First-principles data

We ran r2SCAN+rVV10 on rev-vdW-DF2 geometries on an ordered monolayer of the alcohol C10H5F17O (R-OH → RO* + ½ H2, R = 1H,1H,2H,2H-perfluorodecyl) on bare Co(0001) (3.81 molecules per nm², 2 per cell) (remark: not checked against measurements; uncertain by about 0.2 μB) and found that its m_spin(coated FM slab) − m_spin(uncoated FM slab) is 0.5 μB per molecule.
When an ordered monolayer of the amine C12H27N (R-NH2 → RNH2*, R = dodecyl) on pristine (111) facet of Ni (coverage 4.81 molecules nm⁻², 1 per surface cell) is calculated with rev-vdW-DF2 (remark: not checked against measurements; uncertain by about 0.2 μB), the m_spin(coated FM slab) − m_spin(uncoated FM slab) is -0.2 μB per molecule.